Computed values

- orthorhombic GaAlAsP (space group I212121, no. 24): LDA cell volume per atom 21.2 Å³/atom
- CoNiSi4 (space group R-3m), (11-20) surface, 7.5 Å film: SevenNet-l3i5 (machine-learned potential) surface energy 1.42 J/m^2
- tetragonal Fe2P (space group P4/nmm, no. 129), Mn on the Fe site (13-fold site), 25% Mn doping: vdW-DF DOS near E_F (about ±0.4 eV) 0.919 states/eV per atom, electron spin polarization in an energy window around E_F -50.18 %, net μ_spin per cell 6.779 Bohr magnetons, maximum spin magnetic moment on a single atom 2.909 Bohr magnetons
- (100) tetragonal ordered Hf0.5Zr0.5Al3 surface (space group I4mm, no. 107), 4.0 Å thick film: PBEsol electron work function 4.07 eV
- NiB (space group Cmcm), Cu substituting for Ni, 12.5% Cu: r2SCAN+rVV10 DOS near E_F (about ±0.4 eV) 0.314 states/eV per atom
- cubic ordered PbSe0.75S0.25 (space group Pm-3m, no. 221): PBEsol calculated HOMO-LUMO gap 0.040 eV
- trigonal PtTe2 (space group P-3m1, no. 164), neutral Te-on-Pt antisite, 27-atom supercell, Te-rich conditions: PBEsol (remark: doubtful) E_f 0.83 eV
- trigonal ordered GaTe0.75S0.25 (space group P3m1, no. 156), Bi on the S site, 1-in-4 replacement: WC (remark: doubtful: the moment doesn't fit the electron count, so bands are partly filled on this k-mesh) calculated HOMO-LUMO gap 0.000 eV
- hexagonal NbS2 (space group P63/mmc, no. 194), nanosheet, 4-layer: PBE electron work function 6.19 eV
- trigonal ScVS2Se2 (space group P3m1, no. 156), As on the S site (next to 3 V), 1-in-8 replacement: PBE+D3(BJ) DOS near E_F (about ±0.4 eV) 0.520 states/eV per atom
- (100) γ-CuTi-type TiAg surface, 8.6 Å thick film: RPBE DOS near E_F (about ±0.2 eV) 0.830 states/eV per atom
- rhombohedral CdCl2 (space group R-3m, no. 166): r2SCAN+D3(BJ) (remark: doubtful) hole eff. mass (directional harmonic avg.) 1.310 mₑ